{"compound": "Ni₂Ti", "space_group": "No. 194", "method": "PBEsol", "remark": "without LO-TO splitting", "top zone-centre optical mode [cm-1]": 404}
{"compound": "ordered Mg₀.₅Hg₀.₅Te", "space_group": "No. 122", "method": "vdW-DF3-opt1", "calculated widest gap in the density of states around E_F [eV]": 0.715, "calculated E_LUMO − E_HOMO [eV]": 0.715}
{"compound": "Al₅W", "space_group": "No. 2", "system": "neutral W antisite on the Al site (next to 9 Al and 3 W), supercell size: 36 atoms, chemical potential limit: W-rich", "method": "HSE06", "remark": "doubtful: it includes the strain energy of another functional's geometry", "defect formation energy [eV]": 0.6}
{"compound": "Nb₄B₂SnAs", "space_group": "No. 187", "method": "MACE-MPA-0 (machine-learned potential)", "G_VRH [GPa]": 103.9, "Young's modulus (Voigt–Reuss–Hill average) [GPa]": 263.9, "elastic tensor component C11 [GPa]": 290.0, "elastic tensor component C12 [GPa]": 100.1, "elastic tensor component C13 [GPa]": 156.3, "elastic tensor component C33 [GPa]": 344.4}
{"compound": "La3YGa4", "space_group": "P4/mmm", "system": "neutral Ga-on-La antisite (8-fold site), 32-atom cell, from the pure elements", "method": "r2SCAN+SOC", "remark": "doubtful: it includes the strain energy of another functional's geometry", "defect formation energy [eV]": 1.4}
{"compound": "Bi₃S₄", "space_group": "No. 166", "system": "two-dimensional crystal, 2 layers thick", "method": "r2SCAN", "remark": "doubtful", "vacuum work function [eV]": 4.8}
{"compound": "Co₉Ir₅", "space_group": "No. 156", "system": "Au-on-Ir substitution (site 3 of 5), x_Au = 6.67%", "method": "r2SCAN", "mean density of states in a window of roughly ±0.4 eV centred on E_F [states/eV per atom]": 0.829, "spin polarisation in the vicinity of the Fermi level [%]": -40.77, "net spin magnetization integrated over the cell [μB]": 59.13, "max. atomic spin moment m_s [μB]": 2.100}
{"compound": "AgRbO₂", "space_group": "No. 63", "method": "MACE-MPA-0 (machine-learned potential)", "volume [Å³/atom]": 22}